Simulation summary

We ran DFT-r2SCAN on an In atom (with a share of the trapped electrons; neighbours O at 2.10, 2.19, 2.20 and 2.37 Å; nearest metal In at 2.96 Å; 2.75 Å from the defect) at interstitial H (charge -1; as a hydroxyl; nearest metals In at 2.7 Å, In at 2.8 Å, In at 2.8 Å, Ga at 2.9 Å and Zn at 3.3 Å) in a-In–Ga–Zn–O with cation ratio In:Ga:Zn = 3:1:2 (remark: not checked against measurements; a learned potential made the glass; it may ionize in a larger cell; metals trap two of the electrons, and in HSE06 such forms are almost never as stable as charge +1; without the cell's charged background, about 0.2 eV higher per unit of positive charge; with the core hole its sign may differ) and found that its initial-state contribution to the In 1s binding energy shift from the average over In atoms in the defect-free film is 0.18 eV and its initial-state indium 1s core-electron binding energy minus that of the same atom without the defect is 0.42 eV.

When an In atom (bonded to 4 O and 1 H; to 5 O without the defect; 1.83 Å from the defect) at interstitial H (charge -1; as H on metal; nearest metals Zn at 1.6 Å, In at 1.8 Å, In at 3.4 Å, In at 3.4 Å and Zn at 3.4 Å) in amorphous InGaZnO4 generated with a cooling rate of 3 K/ps is calculated with DFT-r2SCAN (remark: not checked against measurements; a learned potential made the glass; usually not the lowest form at this charge; includes a lasting rearrangement of the glass; without the cell's charged background, about 0.2 eV higher per unit of positive charge; with the core hole its sign may differ), the initial-state contribution to the In 1s binding energy shift from the average over In atoms in the defect-free film is -0.03 eV and the initial-state indium 1s core-electron binding energy minus that of the same atom without the defect is 0.07 eV.

We ran DFT-r2SCAN on an In atom (with a share of the trapped electrons; neighbours O at 2.12, 2.16, 2.33 and 2.39 Å; nearest metal Ga at 2.64 Å; 2.3 Å from the defect) at an O vacancy holding one H (charge -1; as H on metal; the missing O was bonded to 2 In and 2 Zn; nearest metals Zn at 2.0 Å, In at 2.3 Å, In at 2.4 Å, Ga at 2.5 Å and Zn at 2.6 Å) in a-In–Ga–Zn–O with cation ratio In:Ga:Zn = 3:1:1 (remark: not checked against measurements; a learned potential made the glass; it may ionize in a larger cell; metals trap two of the electrons, and in HSE06 such forms are almost never as stable as charge +1; without the cell's charged background, about 0.2 eV higher per unit of positive charge; with the core hole its sign may differ) and found that its initial-state contribution to the In 1s binding energy shift from the average over In atoms in the defect-free film is 0.29 eV and its initial-state indium 1s core-electron binding energy minus that of the same atom without the defect is -0.09 eV.

We ran DFT-r2SCAN on an In atom (bonded to 6 O; 3.68 Å from the defect) at interstitial H (charge -1; as a hydroxyl; nearest metals Zn at 2.4 Å, In at 2.6 Å, In at 2.6 Å, In at 3.0 Å and In at 3.0 Å) in a-In–Ga–Zn–O with cation ratio In:Ga:Zn = 4:2:3 (remark: not checked against measurements; a learned potential made the glass; it may ionize in a larger cell; metals trap two of the electrons, and in HSE06 such forms are almost never as stable as charge +1; includes a lasting rearrangement of the glass; without the cell's charged background, about 0.2 eV higher per unit of positive charge; with the core hole its sign may differ) and found that its initial-state contribution to the In 1s binding energy shift from the average over In atoms in the defect-free film is -0.28 eV and its initial-state indium 1s core-electron binding energy minus that of the same atom without the defect is -0.23 eV.

We ran DFT-r2SCAN on an In atom (bonded to 5 O; 3.77 Å from the defect) at an O vacancy (charge 0; the missing O was bonded to 1 In, 1 Ga and 1 Zn; nearest metals Ga at 1.4 Å, In at 1.8 Å, Zn at 2.0 Å, In at 3.6 Å and In at 3.8 Å) in amorphous In-Ga-Zn oxide (In:Ga:Zn = 2:1:1) (remark: not checked against measurements; a learned potential made the glass; with the core hole its sign may differ) and found that its initial-state contribution to the In 1s binding energy shift from the average over In atoms in the defect-free film is -0.05 eV and its initial-state indium 1s core-electron binding energy minus that of the same atom without the defect is -0.01 eV.

We ran DFT-r2SCAN on an In atom (bonded to 6 O; 3.83 Å from the defect) at an O vacancy (charge 0; the missing O was bonded to 3 In and 1 Zn; nearest metals In at 1.9 Å, In at 2.0 Å, In at 2.4 Å, Zn at 2.7 Å and Ga at 3.6 Å) in amorphous In-Ga-Zn oxide (In:Ga:Zn = 4:1:1) (remark: not checked against measurements; a learned potential made the glass; it may ionize in a larger cell; with the core hole its sign may differ) and found that its initial-state contribution to the In 1s binding energy shift from the average over In atoms in the defect-free film is -0.21 eV and its initial-state indium 1s core-electron binding energy minus that of the same atom without the defect is -0.01 eV.

We ran DFT-r2SCAN on an In atom (bonded to 5 O; 3.64 Å from the defect) at an O vacancy (charge +2; the missing O was bonded to 1 Ga and 3 Zn; nearest metals Zn at 1.8 Å, Zn at 2.3 Å, Zn at 2.3 Å, Ga at 2.3 Å and Ga at 3.2 Å) in a-In–Ga–Zn–O with cation ratio In:Ga:Zn = 1:1:4 (remark: not checked against measurements; a learned potential made the glass; includes a lasting rearrangement of the glass; without the cell's charged background, about 0.2 eV higher per unit of positive charge; with the core hole its sign may differ) and found that its initial-state contribution to the In 1s binding energy shift from the average over In atoms in the defect-free film is 0.06 eV and its initial-state indium 1s core-electron binding energy minus that of the same atom without the defect is 0.41 eV.

We ran DFT-r2SCAN on an In atom (bonded to 6 O; 2.55 Å from the defect) at interstitial H (charge +1; as a hydroxyl; nearest metals In at 2.5 Å, In at 2.6 Å, Zn at 2.8 Å, In at 3.1 Å and Ga at 3.3 Å) in a-In–Ga–Zn–O with cation ratio In:Ga:Zn = 10:1:1 (remark: not checked against measurements; a learned potential made the glass; without the cell's charged background, about 0.2 eV higher per unit of positive charge; with the core hole its sign may differ) and found that its initial-state contribution to the In 1s binding energy shift from the average over In atoms in the defect-free film is 0.03 eV and its initial-state indium 1s core-electron binding energy minus that of the same atom without the defect is 0.24 eV.

When an In atom (bonded to 6 O; 3.49 Å from the defect) at interstitial H (charge -1; as H on metal; nearest metals In at 1.9 Å, In at 2.0 Å, In at 3.2 Å, In at 3.4 Å and In at 3.5 Å) in non-crystalline In-Ga oxide of metal composition In:Ga = 3:1 is calculated with DFT-r2SCAN (remark: not checked against measurements; a learned potential made the glass; usually not the lowest form at this charge; without the cell's charged background, about 0.2 eV higher per unit of positive charge; with the core hole its sign may differ), the initial-state contribution to the In 1s binding energy shift from the average over In atoms in the defect-free film is -0.19 eV and the initial-state indium 1s core-electron binding energy minus that of the same atom without the defect is -0.22 eV.

When an In atom (bonded to 6 O; 3.84 Å from the defect) at an O vacancy (charge 0; the missing O was bonded to 3 In and 1 Ga; nearest metals Ga at 1.8 Å, In at 2.0 Å, In at 2.4 Å, In at 2.5 Å and Ga at 3.5 Å) in amorphous In-Ga-Zn oxide (In:Ga:Zn = 2:1:2) is calculated with DFT-r2SCAN (remark: not checked against measurements; a learned potential made the glass; with the core hole its sign may differ), the initial-state contribution to the In 1s binding energy shift from the average over In atoms in the defect-free film is 0.00 eV and the initial-state indium 1s core-electron binding energy minus that of the same atom without the defect is -0.08 eV.

When an In atom (bonded to 6 O; 2.80 Å from the defect) at interstitial H (charge +1; as a hydroxyl; nearest metals In at 2.4 Å, In at 2.5 Å, In at 2.6 Å, In at 2.8 Å and In at 3.3 Å) in amorphous In-Zn oxide (In:Zn = 5:1) is calculated with DFT-r2SCAN (remark: not checked against measurements; a learned potential made the glass; without the cell's charged background, about 0.2 eV higher per unit of positive charge; with the core hole its sign may differ), the initial-state contribution to the In 1s binding energy shift from the average over In atoms in the defect-free film is 0.13 eV and the initial-state indium 1s core-electron binding energy minus that of the same atom without the defect is 0.01 eV.

When an In atom (bonded to 5 O; 3.11 Å from the defect) at interstitial H (charge -1; as a hydroxyl; nearest metals Zn at 2.6 Å, In at 2.8 Å, In at 2.9 Å, In at 3.1 Å and In at 3.1 Å) in a-In–Ga–Zn–O with cation ratio In:Ga:Zn = 5:1:3 is calculated with DFT-r2SCAN (remark: not checked against measurements; a learned potential made the glass; metals trap two of the electrons, and in HSE06 such forms are almost never as stable as charge +1; includes a lasting rearrangement of the glass; without the cell's charged background, about 0.2 eV higher per unit of positive charge; with the core hole its sign may differ), the initial-state contribution to the In 1s binding energy shift from the average over In atoms in the defect-free film is -0.03 eV and the initial-state indium 1s core-electron binding energy minus that of the same atom without the defect is 0.09 eV.